Simulation summary

With RPBE on r2SCAN+rVV10 geometries, we obtain for a shorted capacitor of wurtzite Al0.67Sc0.33N (0001) between Pt(111) electrodes (8 cation planes thick, ordered alloy with zigzag chains of the rarer cation, fcc Pt strained to fit the film, abrupt single-domain model, with Hf in place of all the outermost cations at its top interface, polarized away from the top interface) (remark: not checked against measurements) an E_⊥ in the film (normal to the film plane, negative if opposing P) of -3.0 MV/cm. Calculations on the reaction MoCl5 → MoCl4* + Cl* (dissociative adsorption) on bare monoclinic HfO₂(1̄11) (slab model with a 1.31 nm² lateral cell) with rev-vdW-DF2//r2SCAN+rVV10 (remark: not checked against measurements; the product has a lower form) yield a reaction energy relative to the separated reactants of -3.16 eV. Calculations on the band of the symmetric Ru-F stretch of F bonded to three Ru (one mode per cell) at the reacting site after the step WF6 → WF5* + F* on uncovered (0001) face of ruthenium (computational cell 1.0 nm² in area) with rev-vdW-DF2 (remark: not checked against measurements; the product may have lower forms) yield an I_IR per cell (E ⊥ surface) of 5.1 km/mol. With rev-vdW-DF2, we obtain for CH₃C(CH₂)NC(CH₂)NC(CH₃)CH₃* on Al/Cu-terminated η2-CuAl(001), Miller indices in the b < c < a setting a net Bader charge of the adsorbate of -2.18 e, a ΔΦ upon adsorption (1 adsorbate per 1.48 nm²) of -0.44 eV and an ω_max of the adsorbate (harmonic) of 3190 1/cm.